DFT results

the reaction Rh(acac)* + O* → Rh(CH3C(O)CHC(CH2)O)* + OH* on Rh(100) (acac: acetylacetonate) was studied in rev-vdW-DF2, where its breaking C-H bond distance at the TS equals 1.40 angstrom, its length of the forming H-O bond in the transition state equals 1.40 angstrom, its imaginary frequency of the transition state (magnitude, rigid slab) equals 1404 cm⁻¹, its transition-state net Bader charge of the adsorbate equals -0.89 e and its zero-point energy correction to the forward activation energy equals -0.11 eV.
Within rev-vdW-DF2, the loss of one H atom from adsorbed CH3CH2CH2 to the Al/Ru-terminated RuAl(110) surface, leaving CH3CHCH2* and H* is found to have a breaking C-H bond distance at the TS of 1.51 angstrom, an imaginary frequency of the transition state (magnitude, rigid slab) of 741 cm⁻¹, a transition-state net Bader charge of the adsorbate of -0.39 e and a zero-point energy correction to the forward activation energy of -0.09 eV.
the reaction (CH3)2NNH2* → CH3N(CH2)NH2* + H* on Ru(0001) precovered with 5.9 CH3 per nm² (1.02 nm² cell) was studied in rev-vdW-DF2, where its breaking C-H bond distance at the TS equals 1.38 angstrom, its imaginary frequency of the transition state (magnitude, rigid slab) equals 777 cm⁻¹, its transition-state net Bader charge of the adsorbate equals 0.03 e and its zero-point energy correction to the forward activation energy equals -0.12 eV.
the reaction CH3C(CH2)CH3* → CH3C(CH2)CH2* + H* on Al/Cu-terminated η2-CuAl(001) (axes b < c < a) was studied in rev-vdW-DF2, where its breaking C-H bond distance at the TS equals 1.64 angstrom, its imaginary frequency of the transition state (magnitude, rigid slab) equals 753 cm⁻¹, its transition-state net Bader charge of the adsorbate equals -0.95 e and its zero-point energy correction to the forward activation energy equals -0.17 eV.